Computed values

Within RPA@r²SCAN, BeS (Fm-3m) is found to have a total energy per atom referenced to the wurtzite (B4) structure of 608.0 meV atom⁻¹.

rock-salt lanthanum mononitride (No. 225) was studied in WC (remark: doubtful: it includes the strain energy of another functional's geometry), where its total energy per atom referenced to the wurtzite (B4) structure equals -27.98 meV atom⁻¹.

zinc-blende GaN (F-43m) was studied in vdW-DF3-opt2, where its total energy per atom referenced to the wurtzite (B4) structure equals 3.19 meV atom⁻¹.

NiAs-type magnesium selenide was studied in PBEsol+D4, where its total energy per atom referenced to the wurtzite (B4) structure equals -71.39 meV atom⁻¹.